harmonic transition-state theory on r2SCAN+rVV10//rev-vdW-DF2 run on MoO₂I₂* + AlH₂* → AlH₂I* + MoO₂I* on Mo(110) (remark: the same calculation in rev-vdW-DF2 missed its lab check on barriers; no saddle, and the path may rise further) finished: log10 of the forward rate constant in s⁻¹ at 200 °C, per site at unit coverages = -1.1, log10 of the forward rate constant in s⁻¹ at 300 °C, per site at unit coverages = 1.2, log10 of the forward rate constant in s⁻¹ at 400 °C, per site at unit coverages = 2.8
harmonic transition-state theory on RPBE//rev-vdW-DF2 run on the reaction CCHCH2CCCHCHC* → CHCHCCCH2CHC* + C* on Ir(111) finished: log10 of the rate constant of the forward reaction in s⁻¹ at 200 °C = -5.6, log10 of the rate constant of the forward reaction in s⁻¹ at 300 °C = -2.4, log10 of the rate constant of the forward reaction in s⁻¹ at 400 °C = -0.1, log10 k_b (s⁻¹ per site, unit coverages) at 300 °C = 1.7
harmonic transition-state theory on optB88-vdW//rev-vdW-DF2 run on the reaction CH2CHCCH* + O* → CHCHCCH* + OH* on Rh(211) (remark: the same calculation in rev-vdW-DF2 missed its lab check on barriers) finished: log10 of the forward rate constant in s⁻¹ at 200 °C, per site at unit coverages = -0.1, log10 of the forward rate constant in s⁻¹ at 300 °C, per site at unit coverages = 2.2, log10 of the forward rate constant in s⁻¹ at 400 °C, per site at unit coverages = 3.8, log10 k_b (s⁻¹ per site, unit coverages) at 300 °C = 0.8
harmonic transition-state theory on optB88-vdW//rev-vdW-DF2 run on decomposition of adsorbed CC(O)CHCO to adsorbed OCCHCO and adsorbed atomic carbon on the Ru(101̄1) surface (remark: the same calculation in rev-vdW-DF2 missed its lab check on barriers) finished: log10 of the rate constant of the forward reaction in s⁻¹ at 200 °C = 5.7, log10 of the rate constant of the forward reaction in s⁻¹ at 300 °C = 7.2, log10 of the rate constant of the forward reaction in s⁻¹ at 400 °C = 8.3, log10 k_b (s⁻¹ per site, unit coverages) at 300 °C = -0.5